Computed values

NbNi2Si3 [P-4m2, tetragonal] by GGA-PBEsol → compression modulus 164 GPa
MgHf3C [Pm-3m, cubic], with the lattice vectors of MgTi3C by HSE → computed bandgap energy 0.00 eV
CdZn3O4 [R3m], -2.4% biaxial strain in the (11-20) plane by r2SCAN+D3(BJ)-ATM → strain energy 8.169 meV per atom, half-trace of the in-plane stress tensor (compression negative) -4.068 GPa
RbNbTe3 [Cmc21, orthorhombic] by PET-OMat-S (machine-learned potential) (remark: without LO-TO splitting) → ω_max(Γ) 233 cm^-1